When an O atom (bonded to 4 In at 2.18 to 2.28 Å) (the lower in coupling of 2 such) in In2O3 with an amorphous structure (defect-free, melt-quenched sample 5) is calculated with LAK on r2SCAN geometries (remark: such values missed their lab check; a learned potential made the glass; the sign means little, as η is near 1), the ¹⁷O quadrupolar coupling constant C_Q is -2.17 MHz.
We ran LAK on r2SCAN geometries on an O atom (bonded to 1 Ga and 2 Zn at 1.84 to 1.99 Å) in amorphous Ga-Zn oxide (Ga:Zn = 1:1) (defect-free, quenched sample 5) (remark: such values missed their lab check; a learned potential made the glass) and found that its ¹⁷O quadrupolar coupling constant C_Q is 4.23 MHz.
When an O atom (bonded to 1 Ga and 2 Zn at 1.81 to 1.95 Å) in amorphous indium gallium zinc oxide with an atomic ratio of In:Ga:Zn = 1:3:6 (defect-free, melt-quenched sample 6) is calculated with r2SCAN with semicore states (remark: such values missed their lab check; a learned potential made the glass), the ¹⁷O quadrupolar coupling constant C_Q is 4.89 MHz.
We ran DFT-r2SCAN on an O atom (neighbours Zn at 1.92 Å (which has 4 O), Zn at 1.93 Å (4 O), Zn at 1.97 Å (4 O), Zn at 1.97 Å (3 O); 2.5 Å from the defect) at an O vacancy with one H 2.4 Å away (charge -1; as H on metal; the missing O was bonded to 1 In and 3 Zn; the metals nearest to the vacant site are In at 1.7 Å, Zn at 1.8 Å, Zn at 2.0 Å, Zn at 2.3 Å and In at 3.3 Å) in a-InZnO (In:Zn = 1:3) (remark: such values missed their lab check; a learned potential made the glass; it may ionize in a larger cell; metals trap two of the electrons, and in HSE06 such forms are almost never as stable as charge +1) and found that its ¹⁷O quadrupolar coupling constant C_Q is -1.11 MHz and its ηQ is 0.28.
We ran HSE06 on r2SCAN geometries on an O atom (bonded to 3 In; to 4 In without the defect; 3.14 Å from the defect) at an O vacancy (charge 0; the missing O was bonded to 2 In and 1 Ga; nearest metals In at 1.7 Å, In at 1.9 Å, Ga at 2.0 Å, In at 3.6 Å and In at 3.8 Å) in a-InGaO (In:Ga = 2:1) (remark: such values missed their lab check; a learned potential made the glass) and found that its ¹⁷O quadrupolar coupling constant C_Q is -1.94 MHz.
When an O atom (bonded to 3 In and 1 Zn; to 2 In and 1 Zn without the defect; 2.93 Å from the defect) at interstitial H (charge -1; as a hydroxyl; nearest metals Zn at 2.4 Å, Zn at 2.4 Å, In at 2.6 Å, Zn at 2.7 Å and In at 2.9 Å) in a-InZnO (In:Zn = 1:5) is calculated with HSE06 on r2SCAN geometries (remark: such values missed their lab check; a learned potential made the glass; it may ionize in a larger cell; metals trap two of the electrons, and in HSE06 such forms are almost never as stable as charge +1), the ¹⁷O quadrupolar coupling constant C_Q is 2.95 MHz.
We ran LAK on r2SCAN geometries on an O atom (bonded to 1 In and 3 Zn; 3.59 Å from the defect) at an O vacancy with one H 3.7 Å away (charge +1; as H on metal; the missing O was bonded to 3 In and 1 Zn; the metals nearest to the vacant site are Zn at 1.6 Å, In at 2.1 Å, In at 2.6 Å, Zn at 3.0 Å and In at 3.0 Å) in amorphous indium gallium zinc oxide with an atomic ratio of In:Ga:Zn = 5:1:3 (remark: such values missed their lab check; a learned potential made the glass) and found that its ¹⁷O quadrupolar coupling constant C_Q is 2.65 MHz.
We ran LAK on r2SCAN geometries on an O atom (bonded to 3 Ga at 1.84 to 2.10 Å) (the lower in coupling of 2 such) in Ga2O3 with an amorphous structure (defect-free, melt-quenched sample 7) (remark: such values missed their lab check; a learned potential made the glass) and found that its ¹⁷O quadrupolar coupling constant C_Q is 4.18 MHz.
When an O atom (bonded to 1 In and 2 Ga; 3.86 Å from the defect) at an O vacancy (charge +2; the missing O was bonded to 3 Ga; nearest metals Ga at 2.4 Å, Ga at 2.8 Å, Ga at 2.9 Å, Ga at 3.2 Å and Ga at 3.3 Å) in amorphous indium gallium zinc oxide with an atomic ratio of In:Ga:Zn = 1:4:1 is calculated with LAK on r2SCAN geometries (remark: such values missed their lab check; a learned potential made the glass; includes a lasting rearrangement of the glass), the ¹⁷O quadrupolar coupling constant C_Q is 3.09 MHz.
We ran LAK on r2SCAN geometries on an O atom (bonded to 2 In and 2 Zn at 1.93 to 2.24 Å) in amorphous indium gallium zinc oxide with an atomic ratio of In:Ga:Zn = 5:1:6 (defect-free, melt-quenched sample 5) (remark: such values missed their lab check; a learned potential made the glass) and found that its ¹⁷O quadrupolar coupling constant C_Q is 3.99 MHz.
We ran r2SCAN with semicore states on an O atom (bonded to 2 In and 1 Ga at 1.85 to 2.12 Å) in amorphous indium gallium zinc oxide with an atomic ratio of In:Ga:Zn = 3:2:1 (defect-free, melt-quenched sample 4) (remark: such values missed their lab check; a learned potential made the glass) and found that its ¹⁷O quadrupolar coupling constant C_Q is 5.67 MHz.
We ran DFT-r2SCAN on an O atom (bonded to 1 In, 1 Ga and 2 Zn; to 1 In, 1 Ga and 1 Zn without the defect; 3.34 Å from the defect) at interstitial H (charge -1; as a hydroxyl; nearest metals Ga at 2.6 Å, Ga at 2.7 Å, In at 2.7 Å, In at 2.8 Å and In at 3.2 Å) in amorphous indium gallium zinc oxide with an atomic ratio of In:Ga:Zn = 3:1:1 (remark: such values missed their lab check; a learned potential made the glass; metals trap two of the electrons, and in HSE06 such forms are almost never as stable as charge +1) and found that its ¹⁷O quadrupolar coupling constant C_Q is 3.63 MHz and its ηQ is 0.75.
We ran LAK on r2SCAN geometries on an O atom (bonded to 3 In at 2.05 to 2.14 Å) in a-InZnO (In:Zn = 2:1) (defect-free, melt-quenched sample 5) (remark: such values missed their lab check; a learned potential made the glass) and found that its ¹⁷O quadrupolar coupling constant C_Q is 5.55 MHz.
When an O atom (bonded to 1 Ga and 2 Zn; 3.20 Å from the defect) at interstitial H (charge -1; as a hydroxyl; nearest metals Zn at 2.3 Å, Zn at 2.4 Å, In at 2.4 Å, Zn at 2.5 Å and Ga at 3.3 Å) in amorphous indium gallium zinc oxide with an atomic ratio of In:Ga:Zn = 2:1:2 is calculated with DFT-r2SCAN (remark: such values missed their lab check; a learned potential made the glass; it may ionize in a larger cell; metals trap two of the electrons, and in HSE06 such forms are almost never as stable as charge +1), the ¹⁷O quadrupolar coupling constant C_Q is 4.82 MHz and the ηQ is 0.44.
We ran LAK on r2SCAN geometries on an O atom (bonded to 4 Zn at 1.94 to 2.05 Å) in amorphous Ga-Zn oxide (Ga:Zn = 1:5) (defect-free, quenched sample 5) (remark: such values missed their lab check; a learned potential made the glass) and found that its ¹⁷O quadrupolar coupling constant C_Q is -2.47 MHz.
We ran DFT-r2SCAN on an O atom (bonded to 2 In and 1 Zn; 2.92 Å from the defect) at an O vacancy holding one H (charge -1; as H on metal; the missing O was bonded to 3 In and 1 Zn; nearest metals In at 2.2 Å, In at 2.2 Å, Zn at 2.3 Å, In at 2.3 Å and In at 3.1 Å) in a-InZnO (In:Zn = 1:2) (remark: such values missed their lab check; a learned potential made the glass; it may ionize in a larger cell; metals trap two of the electrons, and in HSE06 such forms are almost never as stable as charge +1) and found that its ¹⁷O quadrupolar coupling constant C_Q is -3.75 MHz and its ηQ is 0.73.
We ran LAK on r2SCAN geometries on an O atom (bonded to 3 In; 2.62 Å from the defect) at an O vacancy (charge +2; the missing O was bonded to 2 In and 1 Zn; nearest metals Zn at 2.2 Å, In at 2.3 Å, In at 2.9 Å, Ga at 3.0 Å and In at 3.6 Å) in amorphous In-Ga-Zn oxide (In:Ga:Zn = 10:1:1) (remark: such values missed their lab check; a learned potential made the glass) and found that its ¹⁷O quadrupolar coupling constant C_Q is -4.53 MHz.
When an O atom (bonded to 3 Ga; 3.51 Å from the defect) at an O vacancy (charge 0; the missing O was bonded to 2 Ga and 1 Zn; nearest metals Ga at 1.4 Å, Ga at 1.7 Å, Zn at 2.3 Å, Ga at 3.1 Å and Ga at 3.1 Å) in a-GaZnO (Ga:Zn = 2:1) is calculated with LAK on r2SCAN geometries (remark: such values missed their lab check; a learned potential made the glass), the ¹⁷O quadrupolar coupling constant C_Q is 5.24 MHz.
When an O atom (neighbours In at 2.08 Å (which has 5 O), Ga at 2.11 Å (5 O), In at 2.14 Å (5 O), Zn at 2.14 Å (4 O); 2.79 Å from the defect) at an O vacancy (charge +2; the missing O was bonded to 1 In, 1 Ga and 1 Zn; nearest metals Zn at 2.3 Å, In at 2.4 Å, Ga at 2.6 Å, In at 3.0 Å and In at 3.2 Å) in amorphous indium gallium zinc oxide with an atomic ratio of In:Ga:Zn = 2:3:1 is calculated with DFT-r2SCAN (remark: such values missed their lab check; a learned potential made the glass; includes a lasting rearrangement of the glass), the ¹⁷O quadrupolar coupling constant C_Q is 2.13 MHz and the ηQ is 0.78.
We ran DFT-r2SCAN on an O atom (bonded to 1 In and 3 Ga; to 1 In and 2 Ga without the defect; 2.28 Å from the defect) at an O vacancy (charge 0; the missing O was bonded to 3 Ga; nearest metals Ga at 1.4 Å, Ga at 1.8 Å, Ga at 2.2 Å, Ga at 3.4 Å and Ga at 3.4 Å) in a-InGaO (In:Ga = 1:5) (remark: such values missed their lab check; a learned potential made the glass) and found that its ¹⁷O quadrupolar coupling constant C_Q is -3.49 MHz and its ηQ is 0.83.
When an O atom (bonded to 2 In and 1 Ga; 2.70 Å from the defect) at interstitial H (charge -1; as H on metal; nearest metals In at 1.8 Å, Ga at 2.9 Å, Ga at 3.0 Å, Ga at 3.2 Å and Ga at 3.3 Å) in a-InGaO (In:Ga = 1:1) is calculated with HSE06 on r2SCAN geometries (remark: such values missed their lab check; a learned potential made the glass; usually not the lowest form at this charge), the ¹⁷O quadrupolar coupling constant C_Q is 5.82 MHz.
When an O atom (bonded to 2 In and 1 Ga; 3.82 Å from the defect) at an O vacancy holding two H (charge 0; as two H on metals; the missing O was bonded to 2 Ga; nearest metals Ga at 1.7 Å, Ga at 1.9 Å, Ga at 2.6 Å, In at 3.4 Å and In at 3.5 Å) in a-InGaO (In:Ga = 1:2) is calculated with HSE06 on r2SCAN geometries (remark: such values missed their lab check; a learned potential made the glass; includes a lasting rearrangement of the glass), the ¹⁷O quadrupolar coupling constant C_Q is 5.48 MHz.
We ran LAK on r2SCAN geometries on an O atom (bonded to 1 In and 2 Ga at 1.81 to 2.08 Å) in amorphous indium gallium zinc oxide with an atomic ratio of In:Ga:Zn = 1:2:1 (defect-free, melt-quenched sample 6) (remark: such values missed their lab check; a learned potential made the glass) and found that its ¹⁷O quadrupolar coupling constant C_Q is 4.40 MHz.
We ran LAK on r2SCAN geometries on an O atom (bonded to 3 In and 1 Zn; to 2 In and 1 Zn without the defect; 3.75 Å from the defect) at an O vacancy with one H 3.1 Å away (charge -1; as H on metal; the missing O was bonded to 1 Ga and 2 Zn; the metals nearest to the vacant site are Zn at 1.6 Å, Ga at 1.6 Å, Zn at 2.2 Å, Zn at 2.6 Å and In at 3.3 Å) in amorphous indium gallium zinc oxide with an atomic ratio of In:Ga:Zn = 2:1:1 (remark: such values missed their lab check; a learned potential made the glass; the structure isn't a minimum in HSE06; it may ionize in a larger cell; metals trap two of the electrons, and in HSE06 such forms are almost never as stable as charge +1) and found that its ¹⁷O quadrupolar coupling constant C_Q is -0.79 MHz.
When an O atom (bonded to 2 Ga and 1 Zn at 1.82 to 1.88 Å) in a-GaZnO (Ga:Zn = 5:1) (defect-free, melt-quenched sample 7) is calculated with r2SCAN with semicore states (remark: such values missed their lab check; a learned potential made the glass), the ¹⁷O quadrupolar coupling constant C_Q is 5.95 MHz.
We ran DFT-r2SCAN on an O atom (bonded to 2 Ga and 1 Zn; 3.38 Å from the defect) at an O vacancy holding two H (charge 0; as two H on metals; the missing O was bonded to 2 Ga and 2 Zn; nearest metals Zn at 1.9 Å, Ga at 2.0 Å, Ga at 2.1 Å, Zn at 2.4 Å and Zn at 3.4 Å) in amorphous indium gallium zinc oxide with an atomic ratio of In:Ga:Zn = 1:3:2 (remark: such values missed their lab check; a learned potential made the glass) and found that its ¹⁷O quadrupolar coupling constant C_Q is 3.93 MHz and its ηQ is 0.77.
We ran HSE06 on r2SCAN geometries on an O atom (bonded to 3 In and 1 Zn; 2.82 Å from the defect) at an O vacancy holding two H (charge 0; as two H on metals; the missing O was bonded to 3 In; nearest metals In at 1.9 Å, In at 2.3 Å, In at 2.4 Å, Zn at 3.2 Å and Zn at 3.3 Å) in amorphous In-Zn oxide (In:Zn = 1:1) (remark: such values missed their lab check; a learned potential made the glass; includes a lasting rearrangement of the glass) and found that its ¹⁷O quadrupolar coupling constant C_Q is 3.08 MHz.
We ran DFT-r2SCAN on an O atom (bonded to 1 Ga and 2 Zn; to 1 In, 1 Ga and 1 Zn without the defect; 2.45 Å from the defect) at an O vacancy (charge 0; the missing O was bonded to 1 In and 2 Zn; nearest metals Zn at 1.9 Å, Zn at 2.0 Å, Ga at 2.7 Å, In at 2.7 Å and Zn at 3.5 Å) in amorphous indium gallium zinc oxide with an atomic ratio of In:Ga:Zn = 1:1:2 (remark: such values missed their lab check; a learned potential made the glass) and found that its ¹⁷O quadrupolar coupling constant C_Q is 5.64 MHz and its ηQ is 0.41.
We ran HSE06 on r2SCAN geometries on an O atom (bonded to 2 In and 2 Zn; 2.76 Å from the defect) at interstitial H (charge -1; as H on metal; nearest metals In at 1.8 Å, In at 2.1 Å, Zn at 3.0 Å, In at 3.1 Å and In at 3.4 Å) in amorphous indium gallium zinc oxide with an atomic ratio of In:Ga:Zn = 4:1:1 (remark: such values missed their lab check; a learned potential made the glass; usually not the lowest form at this charge) and found that its ¹⁷O quadrupolar coupling constant C_Q is 0.90 MHz.
We ran DFT-r2SCAN on an O atom (bonded to 2 In and 2 Zn; 2.61 Å from the defect) (the higher in coupling of 2 such) at interstitial H (charge -1; as H on metal; nearest metals In at 1.9 Å, In at 2.0 Å, Zn at 2.3 Å, Zn at 2.8 Å and In at 3.2 Å) in amorphous In-Ga-Zn oxide (In:Ga:Zn = 3:1:2) (remark: such values missed their lab check; a learned potential made the glass; usually not the lowest form at this charge) and found that its ¹⁷O quadrupolar coupling constant C_Q is 2.85 MHz and its ηQ is 0.44.
When an O atom (of a hydroxyl; neighbours Zn at 1.99 Å (which has 4 O), In at 2.17 Å (6 O), Ga at 2.27 Å (5 O); H at 0.982 Å; 0.98 Å from the defect) at interstitial H (charge +1; as a hydroxyl; nearest metals Zn at 2.3 Å, Ga at 2.6 Å, Ga at 2.7 Å, In at 2.9 Å and Zn at 2.9 Å) in amorphous indium gallium zinc oxide with an atomic ratio of In:Ga:Zn = 1:1:4 is calculated with DFT-r2SCAN (remark: such values missed their lab check; a learned potential made the glass), the ¹⁷O quadrupolar coupling constant C_Q is -4.96 MHz and the ηQ is 0.50.
We ran LAK on r2SCAN geometries on an O atom (bonded to 3 In and 1 Zn at 1.97 to 2.36 Å) in a-InZnO (In:Zn = 5:1) (defect-free, melt-quenched sample 6) (remark: such values missed their lab check; a learned potential made the glass) and found that its ¹⁷O quadrupolar coupling constant C_Q is 3.95 MHz.